Simulation summary

We ran r²SCAN on Al₃PAs₂ (P6₃mc) (uniaxially strained by -3% along [11̄00]) (remark: without LO-TO splitting) and found that its highest Γ-point phonon frequency is 464 1/cm.

We ran PBEsol on Ca₂ScNbO₆ (Fm3̄m) and found that its frequency of the lowest Γ-point optical mode (negative values denote imaginary frequencies) is -230.2 1/cm, its orientationally averaged electronic relative permittivity εr,∞ is 5.016, its directionally averaged long-wavelength refractive index is 2.240 and its extraordinary minus ordinary refractive index is 0.000.

When TaTi₃Mo₄ (Pmmm) is calculated with PBEsol, the mean atomic volume is 15.6 Å³ per atom.

When BaIrRhB₂ (F222) is calculated with r²SCAN, the lattice parameter a is 5.543 Å, the unit-cell parameter b is 5.544 Å, the lattice parameter c is 11.46 Å, the density ρ is 8.563 g cm⁻³, the mean nearest-neighbour (NN) spacing is 2.380 Å and the mean bond length at the Rh site for 4-fold coordination is 2.108 Å.

When Ta₂NiAl₃ (R3̄m) is calculated with PBEsol, the computed bandgap is 0.00 eV.

We ran r²SCAN on Li₂LaLuTe₄ (P2/m) (remark: doubtful) and found that its electron effective mass is 0.43 m_0.

We ran LDA on NaCu₃Se₂ (P3̄m1) (remark: doubtful: it relaxed to a cell whose proportions differ from the given one's by over 8%) and found that its frequency of the lowest Γ-point optical mode (negative values denote imaginary frequencies) is -34.39 1/cm.

We ran PET-OMat-S (machine-learned potential) on SrFe₂Sb₂ (P3̄m1) (lattice fixed to that of SrMn₂Sb₂) (remark: doubtful: it relaxed to a cell whose proportions differ from the given one's by over 8%; without LO-TO splitting) and found that its highest Γ-point phonon frequency is 210 1/cm.

We ran HSE06 on Ra₂ZnTeO₆ (Fm3̄m) (remark: doubtful) and found that its hole effective mass mh* harmonically averaged over directions is 1.856 m_0.

We ran MACE-MPA-0+D3(BJ) (machine-learned potential) on chalcopyrite cadmium tin diarsenide (remark: without LO-TO splitting) and found that its highest Γ-point phonon frequency is 220 1/cm.

We ran MGGAC on Hf₂FeRh (P4/mmm) and found that its near-Fermi-level density of states (DOS, window half-width ≈ 0.2 eV) is 0.525 states/eV per atom, its average Fermi velocity is 4.655 10⁵ m/s, its near-EF spin polarization is 41.26 % and its largest on-site spin moment is 1.432 μB.

We ran r²SCAN on Mg₂ZnCd₃O₆ (P1) and found that its density ρ is 5.464 g cm⁻³, its mean nearest-neighbour (NN) spacing is 2.020 Å, its lattice parameter a is 5.874 Å, its unit-cell parameter b is 5.886 Å, its lattice parameter c is 5.893 Å and its mean bond length at the Zn site for 4-fold coordination is 1.996 Å.